First-principles data

TASK run on N_O point defect close to the interface of amorphous HfO2 on amorphous In3GaZn2O8, 6.4 Å into the amorphous In3GaZn2O8 from interface 1 (remark: one site in one model; shallow levels aren't counted; includes a wider rearrangement of the stack; a more oxidized form may be more stable; its depth differs with its charge) finished: stable charge state at the a-In3GaZn2O8 VBM = 5 e
HSE06 hybrid DFT run on Zn on Al's site near the interface of amorphous Al2O3 on amorphous In3GaZn2O8, 0.7 Å into the amorphous Al2O3 from interface 2, at a site bonded to 5 O (remark: one site in one model; shallow levels aren't counted) finished: stable charge state at the a-In3GaZn2O8 VBM = 0.00 e, q(EF = E_CBM), a-In3GaZn2O8 = -1 e